First-principles data

We ran r2SCAN+rVV10 on a random alloy of WTe1.767Se0.233 [P63/mmc] and found that its enthalpy of mixing is 7.6 meV per atom, its interaction parameter Ω is 0.111 eV per shared site, its calculated density is 9.40 g/cc and its relative volume of mixing ΔV_mix/V_Vegard is 0.5 %.
When a configurationally random alloy of Ta0.75Mo0.25 [Im-3m] is calculated with DFT (r2SCAN), the enthalpy of mixing is -77.2 meV per atom, the interaction parameter Ω is -0.412 eV per shared site, the calculated density is 15.29 g/cc and the relative volume of mixing ΔV_mix/V_Vegard is -0.4 %.
We ran DFT (r2SCAN) on a configurationally random alloy of (Ga0.625B0.375)2Se3 [Cc] and found that its enthalpy of mixing is 38.4 meV per atom, its interaction parameter Ω is 0.410 eV per shared site, its calculated density is 4.98 g/cc and its relative volume of mixing ΔV_mix/V_Vegard is 0.9 %.
When a random alloy of AgGaS0.75Se1.25 [I-42d] is calculated with DFT (r2SCAN), the enthalpy of mixing is 5.0 meV per atom, the interaction parameter Ω is 0.042 eV per shared site, the calculated density is 5.30 g/cc and the relative volume of mixing ΔV_mix/V_Vegard is -0.2 %.
When a configurationally random alloy of Sc0.5Hf0.5Ru [Pm-3m] is calculated with DFT (r2SCAN), the enthalpy of mixing is -48.7 meV per atom, the interaction parameter Ω is -0.390 eV per shared site, the calculated density is 10.68 g/cc and the relative volume of mixing ΔV_mix/V_Vegard is -0.2 %.
We ran DFT (r2SCAN) on a configurationally random alloy of Pd0.5Ir0.5Si [Pnma] and found that its enthalpy of mixing is -51.1 meV per atom, its interaction parameter Ω is -0.409 eV per shared site, its calculated density is 10.18 g/cc and its relative volume of mixing ΔV_mix/V_Vegard is 0.2 %.
When a configurationally random alloy of MgGe0.75Si0.25As2 [I-42d] is calculated with DFT (r2SCAN), the enthalpy of mixing is 0.4 meV per atom, the interaction parameter Ω is 0.009 eV per shared site, the calculated density is 4.02 g/cc and the relative volume of mixing ΔV_mix/V_Vegard is 0.0 %.
We ran DFT (r2SCAN) on a configurationally random alloy of Cu2.25Ag0.75AsS4 [Pmn2_1] and found that its enthalpy of mixing is 15.0 meV per atom, its interaction parameter Ω is 0.213 eV per shared site, its calculated density is 4.63 g/cc and its relative volume of mixing ΔV_mix/V_Vegard is -0.1 %.
When a random alloy of Mn0.5Rh0.5Sn2 [I4/mcm] is calculated with DFT (r2SCAN), the enthalpy of mixing is 10.4 meV per atom, the interaction parameter Ω is 0.125 eV per shared site, the calculated density is 8.59 g/cc and the relative volume of mixing ΔV_mix/V_Vegard is 0.0 %.
When a configurationally random alloy of Mo0.25V0.75O2 [P4_2/mnm] is calculated with r2SCAN+U, the enthalpy of mixing is 10.2 meV per atom, the interaction parameter Ω is 0.164 eV per shared site, the net spin magnetization is 0.42 μB per atom, the calculated density is 5.07 g/cc and the relative volume of mixing ΔV_mix/V_Vegard is 0.1 %.
We ran r2SCAN+rVV10 on a configurationally random alloy of Sn0.242Zr0.758Se2 [P-3m1] and found that its enthalpy of mixing is 32.8 meV per atom, its interaction parameter Ω is 0.536 eV per shared site, its calculated density is 5.45 g/cc and its relative volume of mixing ΔV_mix/V_Vegard is 0.8 %.
When a random alloy of GdV0.75Fe0.25O3 [Pnma] is calculated with r2SCAN+U, the enthalpy of mixing is 3.7 meV per atom, the interaction parameter Ω is 0.098 eV per shared site, the net spin magnetization is 0.00 μB per atom, the calculated density is 7.41 g/cc and the relative volume of mixing ΔV_mix/V_Vegard is 0.0 %.
We ran DFT (r2SCAN) on a configurationally random alloy of Hf0.75Mo0.25O2 [P2_1/c] and found that its enthalpy of mixing is 13.1 meV per atom, its interaction parameter Ω is 0.209 eV per shared site, its net spin magnetization is 0.00 μB per atom, its calculated density is 9.28 g/cc and its relative volume of mixing ΔV_mix/V_Vegard is 0.3 %.
We ran DFT (r2SCAN) on a random alloy of La3Ni2Rh2Ge4 [Immm] and found that its enthalpy of mixing is 12.0 meV per atom, its interaction parameter Ω is 0.132 eV per shared site, its calculated density is 7.80 g/cc and its relative volume of mixing ΔV_mix/V_Vegard is 0.2 %.
We ran DFT (r2SCAN) on a configurationally random alloy of Sr0.238Ba0.762TiO3 [Pm-3m] (remark: The cell didn't keep the structure that is given, since the atoms of one kind of site moved 0.12 Å together, so its values are those of a distorted form) and found that its enthalpy of mixing is -2.8 meV per atom, its interaction parameter Ω is -0.077 eV per shared site, its calculated density is 5.76 g/cc and its relative volume of mixing ΔV_mix/V_Vegard is 1.7 %.
We ran DFT (r2SCAN) on a configurationally random alloy of MgSi0.75Ge0.25N2 [Pna2_1] and found that its enthalpy of mixing is 5.4 meV per atom, its interaction parameter Ω is 0.115 eV per shared site, its calculated density is 3.49 g/cc and its relative volume of mixing ΔV_mix/V_Vegard is 0.0 %.
We ran DFT (r2SCAN) on a random alloy of Pd0.5Pt0.5Si [Pnma] and found that its enthalpy of mixing is -10.6 meV per atom, its interaction parameter Ω is -0.084 eV per shared site, its calculated density is 9.95 g/cc and its relative volume of mixing ΔV_mix/V_Vegard is 0.0 %.
We ran r2SCAN+rVV10 on a random alloy of Cd0.486Mg0.514Te [F-43m] and found that its enthalpy of mixing is 2.1 meV per atom, its interaction parameter Ω is 0.017 eV per shared site, its calculated density is 4.76 g/cc and its relative volume of mixing ΔV_mix/V_Vegard is -0.1 %.
We ran r2SCAN+rVV10 on a configurationally random alloy of Pb0.75Fe0.25S [Fm-3m] (remark: The cell didn't keep the structure that is given, since its atoms lie 0.40 Å (rms) from their sites and it was strained by 4%, so its values are those of a distorted form) and found that its enthalpy of mixing is 65.3 meV per atom, its interaction parameter Ω is 0.696 eV per shared site, its calculated density is 6.83 g/cc and its relative volume of mixing ΔV_mix/V_Vegard is 6.8 %.
When a configurationally random alloy of (Mo0.25Cr0.75)2B [I4/mcm] is calculated with DFT (r2SCAN), the enthalpy of mixing is 52.0 meV per atom, the interaction parameter Ω is 0.416 eV per shared site, the calculated density is 7.55 g/cc and the relative volume of mixing ΔV_mix/V_Vegard is 1.2 %.
We ran r2SCAN+rVV10 on a configurationally random alloy of Ge0.625Ag0.375S [Pnma] and found that its enthalpy of mixing is -14.1 meV per atom, its interaction parameter Ω is -0.120 eV per shared site, its net spin magnetization is 0.00 μB per atom, its calculated density is 5.26 g/cc and its relative volume of mixing ΔV_mix/V_Vegard is -6.2 %.
We ran DFT (r2SCAN) on a configurationally random alloy of TaVGaC [P6_3/mmc] and found that its enthalpy of mixing is 22.2 meV per atom, its interaction parameter Ω is 0.177 eV per shared site, its calculated density is 9.96 g/cc and its relative volume of mixing ΔV_mix/V_Vegard is 1.1 %.
When a configurationally random alloy of Sn0.758Zr0.242Se2 [P-3m1] is calculated with r2SCAN+rVV10, the enthalpy of mixing is 34.8 meV per atom, the interaction parameter Ω is 0.569 eV per shared site, the calculated density is 5.66 g/cc and the relative volume of mixing ΔV_mix/V_Vegard is 0.9 %.
We ran DFT (r2SCAN) on a random alloy of Al0.746Pt0.254 [Fm-3m] and found that its enthalpy of mixing is -516.9 meV per atom, its interaction parameter Ω is -2.728 eV per shared site, its calculated density is 7.64 g/cc and its relative volume of mixing ΔV_mix/V_Vegard is -3.8 %.